- VOBr2 [Immm], spins alternating (001) planes: HSE06+D3(BJ) calculated band-gap energy 1.15 eV
- Be2HgZn2Te5 [I-4m2]: GW (G0W0 from r2SCAN) calculated band-gap energy 2.21 eV
- Pt2Ge (platinum germanide) [No. 194]: vdW-DF-C09 calculated band-gap energy 0.00 eV
- ZnBeCdMgS4 [No. 82]: r2SCAN calculated band-gap energy 3.10 eV
- CdPb4S2Se3 [No. 160], at a pressure of 4 GPa: r2SCANh calculated band-gap energy 0.85 eV
- SrOsF6 [R-3]: HISS calculated band-gap energy 3.35 eV
- ZrHfI4Cl2 [No. 5], -2% biaxial strain parallel to (001): rev-vdW-DF2 calculated band-gap energy 0.00 eV
- MoTaCN [No. 156]: r2SCAN-L calculated band-gap energy 0.00 eV
- In2SmO4Cl [No. 123]: HSE06 calculated band-gap energy 0.00 eV
- Zn2MnPbBaAs2O2 [No. 107]: PBEsol calculated band-gap energy 0.00 eV
- In3YGe4O14 [No. 166]: B3PW91 calculated band-gap energy 3.78 eV
- V-Pt compound V7Pt [No. 139]: PBEsol calculated band-gap energy 0.00 eV
- SrPbF6 [R-3]: DD-PBE0 calculated band-gap energy 6.78 eV
- CuPTe3 [No. 36], in the CuAsTe3 lattice: LDA calculated band-gap energy 0.00 eV
- Al8N2AsP3Sb2 [C2], on the lattice of Ga8N2AsP3Sb2: GW (G0W0 from HSE06) calculated band-gap energy 1.76 eV
- Li3AgY4Se8 [P-3m1]: mBEEF calculated band-gap energy 1.83 eV
- W-Mo-Ni compound W2MoNi [No. 225]: HSE06 calculated band-gap energy 0.00 eV
- Al2Ag2SeS3 [No. 12], in the In2Al2SeS3 lattice: HSE06 calculated band-gap energy 3.04 eV
- Y-Au-Pb compound YAuPb [No. 194], in the YCuPb lattice: HSE12s+SOC calculated band-gap energy 0.00 eV
- CoCdC4N4Se4 [No. 82]: GW (G0W0 from r2SCAN) calculated band-gap energy 3.63 eV
- BaSrTl2I6 (barium strontium thallium iodide) [No. 146], +3% [0001] uniaxial strain: PBE0 calculated band-gap energy 4.85 eV
- Ti-Ta-Fe compound TiTa4Fe5 [No. 123]: PBEsol calculated band-gap energy 0.00 eV
- Zr2CdAl [P4/mmm], on the lattice of Zr2ZnAl: r2SCAN calculated band-gap energy 0.00 eV
- cubic barium metatitanate, at a pressure of 16 GPa: GW (G0W0 from PBEsol) calculated band-gap energy 3.36 eV; vs expt.: BaTiO3 (Pm-3m) at ambient pressure: band gap = 3.41 eV (thermal gap from high-temperature equilibrium conductivity (above 600 C), conductivity minimum vs PO2)